Computed values

[r2SCAN with HSE06 band edges] NiSi2/BeTe(110) interface (remark: this method failed a lab check: a barrier's change between two contacts on one III–V crystal; this method failed a lab check: a barrier's change between two nitrides or other such compounds on Si or Ge): φBn = 1.74 eV, φBp = 0.665 eV
[r2SCAN+rVV10 with HSE06 band edges] cubic Yb(100) deposited on cubic CaS(100) (remark: this method failed a lab check: a barrier's change between two metals on one substrate): φBn = 0.211 eV, φBp = 3.18 eV
[r2SCAN+rVV10 with HSE06 band edges] antifluorite Li2O(111)/trigonal SrMg2As2(0001) heterointerface: hole barrier from the film into the substrate = -2.76 eV, electron barrier from the substrate into the film = 2.05 eV
[r2SCAN+rVV10] rutile IrO2(110) on orthorhombic AuSn4(010): separation work = 1.83 J/m2, shortest nearest-neighbor distance across the interface = 2.10 angstrom, Φ(film) − Φ(substrate) = 1.77 eV
[DFT (PBEsol)] Hf2Ti3ZnB8 (space group R-3m): formation energy from the elements = -0.94 eV/atom
[r2SCAN+rVV10] Im-3m K(110) on Fm-3m NaF(100), fit 2 (remark: this method failed a lab check: work of separation): separation work = 0.103 J/m2
[evGW0] SrLaScSiO6 (space group F-43m, no. 216): calculated energy gap = 6.26 eV
[r2SCAN meta-GGA] NiAl/InAs(110) interface: energy per unit interface area = 1.30 J/m2